First-principles data

* magnesium germanium phosphide [No. 122]: r2SCAN density 3.000 g/cm³, mean distance to the nearest neighbour 2.382 Å, lattice constant a 5.757 Å, lattice constant c 10.62 Å, mean distance from P to its 4 nearest neighbours 2.434 Å; vs experiment: MgGeP2 (sphalerite, F-43m): density 2.92 g/cm³ (298 K, X-ray)
* In3GaAl2Sb3As3 [No. 6], (2,2) superlattice: PBEsol density 5.135 g/cm³, mean distance to the nearest neighbour 2.570 Å, lattice constant a 8.723 Å, lattice constant b 4.317 Å, lattice constant c 18.18 Å, β of the conventional cell 90.02 °